Computed values

Al₂As₃Ga₃Sb₂ in Cm, No. 8, (010) facet, thickness t = 8.3 Å by DFT-PBEsol -> conduction band minimum below the vacuum level 4.1 eV
Cl₆HfHg₃S₂ in P2₁/c, No. 14, iodine-for-chlorine substitution (I_Cl) (site 2 of 3), 1/24 substitution by DFT-PBEsol -> a-axis lattice constant 6.917 angstrom, b-axis lattice constant 7.500 angstrom, lattice constant c 12.94 angstrom, average distance from the dopant atom to the nearest neighboring atom 2.895 angstrom, change in average atomic volume 1.179 %
AlMg₃Pd₄ in I4/mmm, No. 139, neutral antisite palladium on the magnesium sublattice (Pd_Mg) (14-fold site), 32 atoms/cell by optB86b-vdW -> electronic DOS in a window of about ±0.4 eV centered on the Fermi energy 0.380 states/eV per atom
Al₆As₃Ga₁₂N₁₃O₂ in P3, No. 143, far configuration by DFT-PBEsol (remark: doubtful: the cells may differ in a second way, such as a distortion that only some of them made, so their differences needn't come from the stated change) -> defect–defect interaction energy (negative if attractive) -1.988 eV
GeRuSi in P4/nmm, No. 129, (001) facet, thickness t = 10.7 Å by BLYP (remark: doubtful) -> electronic DOS in a window of about ±0.2 eV centered on the Fermi energy 0.399 states/eV per atom
Al₄CoRu₃ in Fmmm, No. 69 by DFT (LDA) -> electronic DOS in a window of about ±0.4 eV centered on the Fermi energy 0.714 states/eV per atom
AlNaP₂Se₆ in C2, No. 5, sheet, N = 3 layers by rVV10 -> valence band maximum below the vacuum level 6.1 eV
Zr6PtPd in I4/mmm by EAM (force field) -> elastic constant C44 61.31 GPa, ν_VRH 0.406, polycrystalline longitudinal elastic wave velocity vl 4.301 km s⁻¹, transverse sound velocity vt of the polycrystalline aggregate 1.710 km s⁻¹, θD from the mean sound velocity 207.4 K
Mo₄S₁₀Ta in Cm, No. 8 by r2SCAN+D3(BJ) -> electronic DOS in a window of about ±0.4 eV centered on the Fermi energy 0.220 states/eV per atom
CdPb₄STe₄ in C2/m, No. 12, neutral tellurium-site vacancy (V_Te) (next to 3 Cd and 3 Pb), 30 atoms/cell by DFT-r2SCAN -> average outward breathing displacement of the defect's nearest neighbours -0.111 angstrom, displacement d_max of the most displaced host atom 0.465 angstrom
calcium metagermanate in C2/c, No. 15, (001) facet, thickness t = 10.7 Å by revTPSS -> calculated band-gap energy 3.1 eV
AgAl₂NaSe₄ in I-4, No. 82 by DFT (LDA) -> bulk modulus B 51 GPa
AgF₄Li₃Pb₄Te₄ in I-42m, No. 121 by PET-MAD-S 1.6 (machine-learned potential) -> transverse sound velocity vt of the polycrystalline aggregate 1.460 km s⁻¹, θD from the mean sound velocity 173.6 K
Pd2Au2Cu in C2/m, Cd substituting for Pd (next to 7 Au, 3 Cu and 2 Pd), 25% Cd by TPSS -> electronic DOS in a window of about ±0.4 eV centered on the Fermi energy 0.385 states/eV per atom
C₂GaSiTi₄ in P-6m2, No. 187 by DFT-PBEsol -> electronic DOS in a window of about ±0.4 eV centered on the Fermi energy 0.372 states/eV per atom
O₃TiV in P2₁/m, No. 11 by DFT-r2SCAN -> a-axis lattice constant 4.717 angstrom, b-axis lattice constant 2.912 angstrom, lattice constant c 7.638 angstrom, density 4.782 g cm⁻³, mean nearest-neighbour (NN) spacing 1.949 angstrom, lattice parameter β (conventional cell) 103.6 deg
Al₃Ga₂N₅ in R3m, No. 160, neutral gallium-site vacancy (V_Ga) (site 1 of 2), vs. pure elements, 40 atoms/cell by PET-OMat-S+D3(BJ) (machine-learned potential) -> formation energy 7.4 eV
GaAlBAs2P in C2 by PET-OMAD-S (machine-learned potential) -> Hill shear modulus 48.29 GPa, E_VRH 122.5 GPa, highest Γ-point phonon frequency of the simulation cell 611.8 cm^-1, mixing energy relative to GaAlBP₃ and GaAlBAs₃ in the Imm2 structure 5.310 meV atom⁻¹, ν_VRH 0.269, empirical Vickers hardness estimate 7.292 GPa
Cu₂Y₃ in Cmmm, No. 65, (110) facet, thickness t = 8.5 Å by DFT-r2SCAN -> mean nearest-neighbour (NN) spacing 2.678 angstrom, slab thickness d between the centres of the outermost atoms 6.898 angstrom, minimum distance between any two atoms 2.495 angstrom
Mg₃Ni₄Sc in P4/mmm, No. 123, (110) facet, thickness t = 4.4 Å by r2SCAN+rVV10 -> surface energy 1.4 J/m2
Bi₂Ge₃S₆ in R3m, No. 160, neutral sulfur-site vacancy (V_S) (site 1 of 6), vs. pure elements, 33 atoms/cell by PET-MAD-S 1.6 (machine-learned potential) (remark: doubtful: it includes the strain energy of another functional's geometry) -> formation energy 1.9 eV
AlIrSc₂ in Fm-3m, No. 225, neutral aluminum-site vacancy (V_Al), 32 atoms/cell by DFT-r2SCAN -> electronic DOS in a window of about ±0.4 eV centered on the Fermi energy 0.416 states/eV per atom
AsGa₄P₂Sb in P-4m2, No. 115, neutral antisite arsenic on the gallium sublattice (As_Ga) (next to 2 P and 2 Sb), 32 atoms/cell by DFT (LDA) -> calculated HOMO-LUMO energy gap ΔEHL 0.000 eV
Hg2Zn8S2Te5Se3 in C2 by DFT-r2SCAN -> density 5.931 g cm⁻³, mean nearest-neighbour (NN) spacing 2.509 angstrom, a-axis lattice constant 5.920 angstrom, b-axis lattice constant 29.79 angstrom, lattice constant c 5.915 angstrom, lattice parameter β (conventional cell) 90.02 deg